## low-density amorphous structure of InGaZnO4 at 5.24 grams per cubic centimetre, O atom (bonded to 1 Ga and 2 Zn; 2.39 Å from the defect) at interstitial H (charge +1; as a hydroxyl; nearest metals In at 2.6 Å, Zn at 2.7 Å, Zn at 2.7 Å, Zn at 2.7 Å and Ga at 3.3 Å)
DFT (r2SCAN) results
remark: such values missed their lab check; a learned potential made the glass
quadrupole coupling C_Q of ¹⁷O: 5.23 MHz
field-gradient asymmetry η: 0.09